First-principles data

compound & space group & case & theory & remark & result \\
\hline
2H-WSe2 & P63/mmc & N on Se's site next to Nb on W's site, 2H polytype, at the measured lattice, charge 0, Cs symmetry, local vibrational mode: the 3rd highest of 3 & r²SCAN & - & ν$_{harm}$(¹⁵N) − ν$_{harm}$(¹⁴N) for isotopic substitution of the defect N -18.3 cm⁻¹ \\
α-aluminium oxide & - & H interstitial neighboring F substituting for O, charge -2, C1 symmetry, local vibrational mode: the 2nd highest of 3, a bend or wag of H across its bonds to Al and Al & r²SCAN & - & harmonic frequency shift on replacing the defect's hydrogen with deuterium -368.5 cm⁻¹; H/D wavenumber ratio in the harmonic approximation on deuteration of the defect 1.368 \\
zinc-blende gallium monoarsenide & - & missing As atom neighboring N substituting for As, charge -1, C1 symmetry, local vibrational mode: the highest of 3 & r²SCAN & - & ν$_{harm}$(¹⁵N) − ν$_{harm}$(¹⁴N) for isotopic substitution of the defect N -15.0 cm⁻¹ \\
diamond cubic elemental silicon & - & N interstitial neighboring Ge at a substitutional site, charge -1, C1 symmetry, local vibrational mode: the highest of 2, an asymmetric Si-N-Si stretch & r²SCAN & - & ν$_{harm}$(¹⁵N) − ν$_{harm}$(¹⁴N) for isotopic substitution of the defect N -33.0 cm⁻¹ \\
4H-carborundum & No. 186 & H interstitial neighboring Ti substituting for Si, 4H polytype, charge +1, Cs symmetry, local vibrational mode: the 2nd highest of 2, in a phonon gap & r²SCAN & its lab check passed, but had no case like this & change in harmonic vibrational frequency when carbon-13 replaces one carbon-12 atom 1.08 Å from the defect's hydrogen -10.2 cm⁻¹ \\
bixbyite In2O3 & Ia-3 & Al on In's site next to C on O's site, charge +2, C1 symmetry, local vibrational mode: the 2nd highest of 7, an asymmetric O-C-O stretch & r²SCAN & its lab check passed, but had no case like this; the structure may be metastable in r2SCAN & change in harmonic wavenumber when the defect's carbon-12 atom is replaced by carbon-13 -36.2 cm⁻¹ \\
monoclinic ordered Hf$_{0.5}$Zr$_{0.5}$O$_2$ & No. 7 & H interstitial neighboring Al substituting for Hf, polar orthorhombic phase, Hf and Zr in alternate (001) planes, charge 0, C1 symmetry, local vibrational mode: the highest of 2, mainly a stretch of O-H & r²SCAN & - & harmonic frequency shift on replacing the defect's hydrogen with deuterium -951.7 cm⁻¹; H/D wavenumber ratio in the harmonic approximation on deuteration of the defect 1.375; ¹⁶O → ¹⁸O isotope shift of the harmonic frequency for an O atom 0.98 Å from the defect H atom -10.8 cm⁻¹ \\
α-quartz silicon(IV) oxide & - & B interstitial, charge -1, C1 symmetry, local vibrational mode: the 2nd highest of 2, an asymmetric Si-B-Si stretch, in a phonon gap & r²SCAN & its lab check passed, but had no case like this & change in harmonic wavenumber when the defect's boron-11 atom is replaced by boron-10 31.0 cm⁻¹ \\
beta-trisilicon tetranitride & No. 176 & Si on the N site neighboring Ge substituting for Si, charge +3, Cs symmetry, local vibrational mode: the highest of 4, mainly a stretch of N-Si & r²SCAN & may lie within the host's longitudinal optical band & ²⁸Si→³⁰Si isotope shift of the harmonic frequency for the defect's Si atom -4.7 cm⁻¹ \\
beta-Ga2O3 & C2/m & interstitial H next to interstitial O, charge +1, at a 3-fold site of O, C1 symmetry, local vibrational mode: the highest of 4, mainly a stretch of O-H & r²SCAN & rough, as the stretch pulls hard on its neighbours & harmonic frequency shift on replacing the defect's hydrogen with deuterium -770.3 cm⁻¹; H/D wavenumber ratio in the harmonic approximation on deuteration of the defect 1.371; ¹⁶O → ¹⁸O isotope shift of the harmonic frequency for an O atom 1.01 Å from the defect H atom -9.7 cm⁻¹ \\
monoclinic hafnium dioxide & - & Lu substituting for Hf neighboring C substituting for O, charge +2, at a 3-fold site of O, C1 symmetry, local vibrational mode: the highest of 2, mainly a stretch of O-C & r²SCAN & its lab check passed, but had no case like this & change in harmonic wavenumber when the defect's carbon-12 atom is replaced by carbon-13 -25.5 cm⁻¹; ¹⁶O → ¹⁸O isotope shift of the harmonic frequency for an O atom 1.37 Å from the defect C atom -20.1 cm⁻¹ \\
wurtzite GaN & P63mc & Fe on Ga's site next to Si on Ga's site, charge +1, C1 symmetry, local vibrational mode: the 4th highest of 7, mainly a stretch of N-Si & r²SCAN & may lie within the host's longitudinal optical band & ²⁸Si→³⁰Si isotope shift of the harmonic frequency for the defect's Si atom -4.4 cm⁻¹ \\